[the study of a defect (r2SCAN, against HSE06's band edges)] ilmenite-type magnesium metastannate in R-3, substitutional Mn on the Sn site (Mn(Sn)): mid-gap defect formation energy in the most favourable chemical-potential limit = 0.40 eV
[the study of a defect (r2SCAN, against HSE06's band edges, with one trapped carrier's self-interaction removed)] InGa7O12 in P-1, Hg on In's site: mid-gap defect formation energy in the most favourable chemical-potential limit = 2.33 eV